Task: estimate the HSE06 hybrid DFT result for Cu<sub>3</sub>VSe<sub>2</sub>Te<sub>2</sub> (space group Cmm2, #35) (P1 atomic arrangement).
Answer: energy per atom referenced to the Cmm2 atomic arrangement -0.060 meV/atom